First-principles data

La3Te4 (I-43d), (100) surface, ending in half a plane of Te over La by r2SCAN+rVV10 -> vacuum work function 3.30 eV
Zr2Sb (I4/mmm), (110) surface, ending in ZrSb over Zr by DFT-r2SCAN -> vacuum work function 3.94 eV